[rVV10] ZnMoO4 (zinc molybdate) in C2/c: computed E_g (direct) = 2.650 eV [expt.: ZnMoO4 (wolframite, P2/c): band gap 3.22 eV]
[HSE06] Ca8Rh in Fm-3m (remark: doubtful): DOS near E_F (about ±0.2 eV) = 0.607 states/eV per atom
[r²SCAN+rVV10] HfGeO4 (hafnium germanate) in I41/a, (1 0 1) surface plane, 4.4 Å film: valence band maximum below the vacuum level = 7.34 eV
[Stillinger-Weber (force field)] Hg6Zn5CdSe4Te8 in Fmm2: speed of sound (shear waves, polycrystal) = 1.590 km s⁻¹, Debye temperature Θ_D from the average sound velocity = 172.3 K
[HSE06] Zr3Fe2Au, (101)-oriented film, about 9 Å thick (on the ordered crystal's own axes), with Co for the outermost Fe: computed VBM–CBM gap = 0.00 eV
[r²SCAN+D4] AuHS in Aem2, neutral S_Au defect, 48-atom cell (remark: doubtful): total spin moment m_s of the cell = 0.177 μ_B, maximum site-projected spin moment = 0.060 μ_B
[r2SCAN] Sr3Au2Sn in P4/mmm: bulk modulus K = 41 GPa
[HSE06] K2NaYCl6 in R-3: formation energy from the elements = -2.24 eV atom⁻¹
[r2SCAN] CoPdNi2 in I-4m2, neutral V_Ni defect (site 1 of 2), 32-atom cell: DOS near E_F (about ±0.4 eV) = 1.072 states/eV per atom, spin polarization ratio near the Fermi energy = -72.58 %, total spin moment m_s of the cell = 30.29 μ_B, maximum site-projected spin moment = 2.163 μ_B
[HISS] Sn4GeS4Se6 in Cm: effective mass of electrons = 0.40 mₑ
[r2SCAN] AgCu2SnSe4 in I-42m, neutral Sn_Se defect, 32-atom cell: DOS near E_F (about ±0.4 eV) = 0.376 states/eV per atom
[r2SCAN] TlCuF3 in I4/mcm: a = 6.021 Å, c = 7.848 Å, crystal density = 7.585 g/cm^3, mean nearest-neighbour distance = 2.102 Å, shortest interatomic distance = 1.880 Å [expt.: a = 6.083, c = 7.866 Å (tetragonal distorted perovskite)]
[MACE-MPA-0+D3(BJ) (machine-learned potential)] Ir2Sb2TeS in P21: speed of sound (shear waves, polycrystal) = 2.713 km s⁻¹, Debye temperature Θ_D from the average sound velocity = 330.1 K
[HSE06] (10-10) ScGaAl2O6 surface in P-3m1, 8.2 Å film: CBM depth below vacuum = 3.15 eV
[PBEsol] Cs2GeF2Br2Cl2 in Fmmm: volume per atom = 29.2 A^3/atom
[MS-PBEl] Pb3S2Br2 in C2/m: computed E_g (direct) = 1.699 eV